Within r²SCAN, a nearest-neighbor Mg_{Zn}–N_{O} pair in indium gallium zinc oxide (InGaZnO4) [P2/m] (with an ordered cation distribution, O site with local environment 2 Ga + 2 Zn, mean neighbour distance 2.03 Å, net spin moment 1 μB when the charge is +2 and 0 μB when it is +1, in a metastable geometry when it is +2) (remark: one charge is never the lowest (negative U); the pair isn't bound at some charges; from an extrapolated curve; such barriers missed their lab check, and real ones can be far lower) is found to have a classical barrier for electron capture at charge state +2 (configuration-coordinate diagram) of 0.02 eV, a Marcus-theory energy barrier to electron capture, initial charge +2 of 0.05 eV, a classical hole trapping barrier from configuration-coordinate potential energy curves, defect charge +1 before capture of 0.30 eV and a nonradiative hole capture barrier in the Marcus approximation, charge state +1 before capture of 0.30 eV.
La_{Ca} in fluorite CaF2 (spin-polarized, total moment 0 μB at charge state -1 and 1 μB at charge state -2) was studied in HISS, where its ΔQ (-1/-2) equals 1.82 amu^½ Å and its largest single-atom relaxation between charge states -1 and -2 equals 0.12 Å.
A nearest-neighbor Ge_{C}–Mg_{C} pair in diamond (C) (most favourable atomic arrangement for each defect charge) was studied in HSE, where its relaxation volume at charge +1, Fermi level at the top of the valence band equals 17.6 Å^3, its relaxation volume for q = +1, E_F at the CBM equals 18.4 Å^3, its lower bound over defect orientations of the formation energy change per unit tensile biaxial strain in the (001) plane, charge +1, Fermi level at VBM equals -968 meV/%, its biaxial strain coefficient of the defect formation energy ((001) plane, tensile positive), highest value over all orientations, charge state +1, Fermi energy at the valence-band edge equals -878 meV/%, its strain sensitivity of the defect formation energy under [110] uniaxial tensile stress, signed minimum over orientations (q = +1, Fermi level at VBM) equals -636 meV/% and its maximum strain derivative of the defect formation energy over orientations, uniaxial tension along [110], charge state +1, Fermi level at the VBM equals -271 meV/%.
Within rev-vdW-DF2, the band of the O-H stretch of OH bonded to Si (one mode per cell) at the reacting site after the step O-Ru(C5H5)* + H2O → O-Ru(OH)* + CpH (earlier: RuCp2 binds at O-H and loses Cp as CpH) on SiO2(101) (α-cristobalite, 4.9 single silanols/nm²) (cell area 1.6 nm²) (remark: the product may have lower forms) is found to have an average interatomic distance in the bonds that stretch of 0.973 Å.
Within HISS, oxygen vacancy in amorphous In–Ga–O (In:Ga = 1:2) (E_F at the CBM, referenced to ½O2) (remark: a learned potential made the glass; not checked against measurements) is found to have a standard deviation across samples of the minimum formation energy over all sites, charge +2 of 0.32 eV.
A nearest-neighbor Ge_{Al}–V_{Al} pair in wurtzite AlN (charge 0, spin 1, about C1 symmetry, nucleus: Ge with 4 N at 1.79 to 1.90 Å, part of the defect, 3.75 Å from the atom with the most spin) was studied in PBEsol on HSE06 geometries (remark: the isotropic part lacks core polarization), where its isotropic component of the germanium-73 hyperfine tensor equals 0.65 MHz and its ⁷³Ge anisotropic hf coupling A_aniso (A∥ = A_iso + 2A_aniso) equals 0.03 MHz.
A nearest-neighbor B_{Si}–N_{O} pair in sinoite (Si2N2O) (charge +1, spin 1/2, about C1 symmetry, nucleus: Si with 1 O at 1.60 Å and 3 N at 1.70 to 1.81 Å, 2.68 Å from the atom with the most spin) was studied in r2SCAN on HSE06 geometries (remark: the isotropic part lacks core polarization), where its A_iso(²⁹Si) equals -48.7 MHz and its anisotropic part b of the silicon-29 hyperfine interaction (where A∥ = a + 2b) equals -4.54 MHz.
Within r²SCAN, Fe_{Al} in tantalum aluminum carbide (Ta2AlC) [P63/mmc] is found to have a μ(Fe) of 2.88 Bohr magnetons, a V_rel of -0.1 Å^3, a minimum Fe-Ta distance of 2.84 Å and a minimum Fe-Al distance of 2.99 Å.